DFT results

bare amorphous Al2O3, tricarbonyl(trimethylenemethane)ruthenium adsorbed, 1.11 nm² cell by transition-state theory on optB88-vdW//r2SCAN+rVV10 (remark: not checked against measurements; one patch of a glass that a learned potential made; the adsorbed molecule has a nearly broken bond) → Arrhenius activation energy of molecular desorption (250 °C) 1.33 eV, log10 of the rate constant of molecular desorption in s⁻¹ (150 °C) 2.3, log10 of the rate constant of molecular desorption in s⁻¹ (250 °C) 5.3, log10 of the rate constant of molecular desorption in s⁻¹ (350 °C) 7.4, log10 of the rate constant of molecular desorption in s⁻¹ (450 °C) 8.8
W(110) with a (2×1) overlayer of 0.5 ML O in threefold hollow sites, HfCl4 adsorbed on a full inhibitor layer of butanethiol (bound by BuSH → C4H9S* + ½ H2; 5.3 per nm²), less one molecule per cell,, 1.70 nm² slab cell, gas phase at 10 Pa by transition-state theory on optB88-vdW//r2SCAN+rVV10 (remark: not checked against measurements; the adsorbed precursor has a lower state, perhaps behind a barrier; the reference layer relaxed to a lower form; with estimated vibrations) → log10 of the equilibrium fractional coverage by the intact molecule, ignoring reactions (250 °C) -7.1
amorphous HfO₂ with 6.7×10¹⁴ OH/cm², reaction HfCl4 → HfCl3* + Cl* at a full inhibitor layer of pinacolborane (bound by HBpin + H* → BC6H12O2* + H2; 3.3 per nm²), 1.19 nm² slab cell, gas phase at 10 Pa by transition-state theory on HSE06-D3(BJ)//r2SCAN+rVV10 (remark: not checked against measurements; from a constrained structure, not a true saddle; one patch of a glass that a learned potential made; the final products' energy is unknown; the top may be a constrained point on the way into the layer; with estimated vibrations) → log10 of the net rate per site in s⁻¹, ignoring competing reactions (150 °C) -35.6, log10 of the net rate per site in s⁻¹, ignoring competing reactions (250 °C) -29.0, log10 of the net rate per site in s⁻¹, ignoring competing reactions (350 °C) -24.5
bare Ru(0001) slab, reaction C7H5O* + H2 → benzaldehyde + H* at a full inhibitor layer of benzaldehyde (bound by benzaldehyde → C7H5O* + ½ H2; 2.5 per nm²), 1.57 nm² slab cell, gas phase at 10 Pa by transition-state theory on optB88-vdW//r2SCAN+rVV10 (remark: r2SCAN+rVV10 missed its lab check on layers' densities and losses) → log10 of the reverse rate constant in s⁻¹ (250 °C) 6.0, Arrhenius activation energy of desorption of the gaseous product (250 °C) 2.63 eV, log10 of the rate constant of desorption of the gaseous product in s⁻¹ (250 °C) -5.3, log10 of the reaction probability per collision (250 °C) -15.5
distorted cubic TaN(100), bare, reaction Ta(NMe2)5 → Ta(NMe2)4* + NMe2* (Ta(NMe2)5 = pentakis(dimethylamido)tantalum) at a full inhibitor layer of bis(dimethylamino)dimethylsilane (bound by SiMe2(NMe2)2 → SiC4H12N* + C2H6N*; 1.3 per nm²), less one molecule per cell,, 1.54 nm² slab cell, gas phase at 10 Pa by transition-state theory on optB88-vdW//r2SCAN+rVV10 (remark: not checked against measurements; from a constrained structure, not a true saddle; its electronic state is in doubt; the ideal slab's distortion is peculiar to this cell; the product can fall back, so it assumes a further step that takes 1 s; with estimated vibrations) → log10 of the net rate per site in s⁻¹, ignoring competing reactions (150 °C) 0.5, log10 of the net rate per site in s⁻¹, ignoring competing reactions (250 °C) -0.5, log10 of the net rate per site in s⁻¹, ignoring competing reactions (350 °C) -3.2
bare Cu(111) slab, reaction C5H7N2* + H2O → IMe + OH* at a full inhibitor layer of 1,3-dimethylimidazol-2-ylidene (bound by IMe → C5H7N2* + ½ H2; 3.4 per nm²), 1.48 nm² slab cell, gas phase at 10 Pa by transition-state theory on r2SCAN+rVV10 (remark: this method missed its lab check on layers' densities and losses) → log10 of the rate constant of desorption of the gaseous product in s⁻¹ (250 °C) 8.4, log10 of the reaction probability per collision (250 °C) -6.9
bare TiN(100) surface, reaction Mo(CO)6 → MoC6O6* (in which its C bonds to the surface's N), simulation cell cross-section 1.16 nm² by optB88-vdW//r2SCAN+rVV10 (remark: not checked against measurements) → reaction energy (from the separated reactants to the adsorbed products) -1.12 eV
SiOCH, modeled as methylated amorphous SiO₂ with 2.8 Si-CH₃ and 1.4 OH per nm², bis(ethylcyclopentadienyl)ruthenium adsorbed on a full inhibitor layer of (3-aminopropyl)triethoxysilane (bound by APTES + H* → SiC7H18NO2* + C2H6O; 0.7 per nm²), simulation cell cross-section 1.45 nm² by optB88-vdW//r2SCAN+rVV10 (remark: not checked against measurements; one patch of a glass that a learned potential made; the slab may have a lower form) → molecular adsorption energy (negative if bound) -1.13 eV
β-Si3N4(0001) with 6.0 OH and 6.0 NH per nm², carrying the product of O-H* + Mo(MeCp)(CO)2(NO) → O-Mo(CO)2(NO)* + MeCpH, reaction Mo(CO)2(NO)* + H2 → Mo(CO)(NO)(H2)* + CO, simulation cell cross-section 1.50 nm² by optB88-vdW//r2SCAN+rVV10 (remark: not checked against measurements; a higher saddle may lie on the way; the precursor's own reaction is doubtful; the saddle may be that of another motion; the slab has a lower form) → activation barrier (from the adsorbed state) 1.33 eV, transition-state energy (relative to the separated reactants) 1.13 eV
bare Mo(110), reaction MoCl5 → MoCl4* + Cl* at a full inhibitor layer of (dimethylamino)dimethyl(octyl)silane (bound by SiMe2(nOct)(NMe2) → SiC12H28N* + ½ H2; 2.6 per nm²), 1.54 nm² cell by r2SCAN+rVV10 (remark: not checked against measurements; a product has no bond to the surface, and might desorb) → reaction energy (from the separated reactants to the adsorbed products) -2.94 eV
(0001) surface of wurtzite CoO bearing 5.7 bridging OH groups per square nanometre, representing cobalt native oxide, reaction C2H5O* + H2 → EtOH + H* at a full inhibitor layer of ethanol (bound by EtOH + OH* → C2H5O* + H2O; 5.7 per nm²), 1.40 nm² slab cell, gas phase at 10 Pa by transition-state theory on r2SCAN+rVV10 (remark: this method missed its lab check on layers' densities and losses; includes a rearrangement of the surface; the reference surface relaxed to a lower form) → Arrhenius activation energy of the reaction from the adsorbed state (250 °C) 0.55 eV, log10 of the prefactor of the reaction from the adsorbed state in s⁻¹ (250 °C) 11.3, log10 of the rate constant of the reaction from the adsorbed state in s⁻¹ (250 °C) 6.1
clean (001) surface of C54-type TiSi₂, reaction HfCl4 → HfCl3* + Cl* at a full inhibitor layer of pyridine (bound by pyridine → C5H4N* + H*; 3.8 per nm²), less one molecule per cell,, 1.57 nm² slab cell, gas phase at 10 Pa by transition-state theory on optB88-vdW//r2SCAN+rVV10 (remark: not checked against measurements; a higher saddle may lie on the way; the slab has a lower form; with estimated vibrations) → Arrhenius activation energy of the reaction from the adsorbed state (250 °C) 1.52 eV, log10 of the rate constant of the reaction from the adsorbed state in s⁻¹ (250 °C) -1.5, log10 of the forward rate per site in s⁻¹, ignoring the reverse reaction (250 °C) -1.5